Computed values

We ran DFT-r2SCAN on FeTe₂Ti₆ (No. 189) and found that its magnetisation is 0.022 T and its spin polarisation at Fermi level is -9 %. When C₂H₈Co₂O₈P₂ (No. 14) is calculated with r2SCAN+rVV10, the shear modulus is 18.3 GPa, the Young's modulus is 49.3 GPa, the Poisson ratio is 0.35, the density is 2.82 g/cm³, the hydrostatic bulk modulus is 47.2 GPa and the universal anisotropy index is 6.5. We ran DFT-r2SCAN on Fe2Pd3Pt2 (Cmmm) and found that its states at the Fermi level is 0.63 per eV per atom. When Li₃Mn₄O₁₂Pa (No. 204) is calculated with r2SCAN+U, the mean spins with what they induce (Mn) is 3 μB. When AlCuY (No. 189) is calculated with DFT-r2SCAN, the bulk modulus is 88 GPa. We ran r2SCAN+rVV10 on C₆H₆ClCuNO₃ (No. 2) and found that its elastic constant (C11) is 35.2 GPa, its elastic constant (C12) is 18.1 GPa, its elastic constant (C13) is 20.3 GPa, its elastic constant (C22) is 85.9 GPa, its elastic constant (C23) is 57.0 GPa and its elastic constant (C33) is 54.7 GPa. We ran r2SCAN+rVV10 on GaSb4Te7 (P-3m1) and found that its electrons per atom (filled shells, Te 5s) is 1.8, its band centre from the Fermi level (filled shells, Te 5s) is -11.29 eV, its electrons per atom (filled shells, Te 5p) is 4.2 and its band centre from the Fermi level (filled shells, Te 5p) is -2.83 eV. When C₁₀H₂₂Cl₄Cu₂N₂ (No. 14) is calculated with r2SCAN+rVV10, the formation energy is -0.32 eV per atom.